Crystal & Symmetry & Method & Remark & net magnetic moment μ [μ_B/atom] \\
\hline
Nb3Co3Ge2Si & P-6 & PBE & doubtful & 0.1 \\